| compound | space group | system | method | density of states within about 0.2 eV of the Fermi level [states/eV per atom] |
|---|---|---|---|---|
| TaNbN2 | P-6m2 | (11-20) surface, 8.8 Å film | DFT-PBEsol | 0.534 |
| CaMgY2 | P4/mmm | (110) surface, 10.6 Å film | r²SCAN+SOC | 1.229 |